Calculated properties

compound, space group, method, largest atomic moment [μB], magnetisation [T], lead of parallel spins over the best other order [meV per magnetic atom]
Fr3NiCl5, No. 63, r2SCAN+U, 1.67, 0.00, -6